| crystal | symmetry | method | absorption of a small sphere in water (400 to 700 nm) [μm²/μm³] | absorption of a small sphere in water (700 to 1350 nm) [μm²/μm³] |
|---|---|---|---|---|
| Ca₅AuGa₂ | I4/mcm, tetragonal | r²SCAN | 41 | 7.1 |